Simulation summary

When substitutional Mg at a top-layer Si site of the Si-terminated NiSi₂(111) surface is calculated with r²SCAN+rVV10 on rescaled rev-vdW-DF2 geometries (remark: the same calculation in rev-vdW-DF2 missed its lab check on pure metals), the E_sub (Mg replacing Si, solid Mg and Si as references) is -0.47 eV and the energy change on moving the impurity to this site from an equivalent site 4.6 Å below the surface is -0.15 eV.
We ran RPBE on rescaled rev-vdW-DF2 geometries on one Ge atom filling a monovacancy 4.6 Å beneath the W(100) surface (remark: the same calculation in rev-vdW-DF2 missed its lab check on pure metals) and found that its E_sub (Ge replacing W, solid Ge and W as references) is 1.55 eV.